BH₃* → BH₂* + H* on Mo(110) precovered with 1.7 (CH₃)₃CN/nm², periodic surface cell of 1.75 square nanometres | harmonic transition-state theory on optB88-vdW//rev-vdW-DF2 (remark: the same calculation in rev-vdW-DF2 missed its lab check on clean surfaces' barriers) | log10 of the forward rate constant in s⁻¹ (200 °C): 10.5 | log10 of the forward rate constant in s⁻¹ (300 °C): 11.1 | log10 of the forward rate constant in s⁻¹ (400 °C): 11.5 | log10 of the backward rate constant in s⁻¹ (300 °C, per site at unit coverages): 7.6
CH₃N* → CH₂N* + H* on Rh(111) | harmonic transition-state theory on optB88-vdW//rev-vdW-DF2 (remark: the same calculation in rev-vdW-DF2 missed its lab check on barriers) | log10 of the forward rate constant in s⁻¹ (200 °C): 3.4 | log10 of the forward rate constant in s⁻¹ (300 °C): 5.0 | log10 of the forward rate constant in s⁻¹ (400 °C): 6.2 | log10 of the backward rate constant in s⁻¹ (300 °C, per site at unit coverages): 6.4
elementary step *Zn(C₂H₅) + *IrF₆ → *Zn(C₂H₅)F + *IrF₅ on the Ir(111) surface | harmonic transition-state theory on optB88-vdW//rev-vdW-DF2 (remark: the same calculation in rev-vdW-DF2 missed its lab check on barriers; a lower minimum lies just before the saddle) | log10 of the forward rate constant in s⁻¹ (200 °C, per site at unit coverages): 6.5 | log10 of the forward rate constant in s⁻¹ (300 °C, per site at unit coverages): 7.6 | log10 of the forward rate constant in s⁻¹ (400 °C, per site at unit coverages): 8.4
reaction Ru(C2H5)Cp(CO)2* → Ru(CH3CH)Cp(CO)2* + H* on Ru(0001) precovered with 5.0 O per nm², periodic surface cell of 1.59 square nanometres | harmonic transition-state theory on rev-vdW-DF2 (remark: this method missed its lab check on clean surfaces' barriers; may be too fast, as any rise to the separated fragments isn't counted) | log10 of the forward rate constant in s⁻¹ (200 °C): 9.4 | log10 of the forward rate constant in s⁻¹ (300 °C): 10.0 | log10 of the forward rate constant in s⁻¹ (400 °C): 10.3 | log10 of the reaction probability per collision from the gas (300 °C, if the layer doesn't block it): 0.0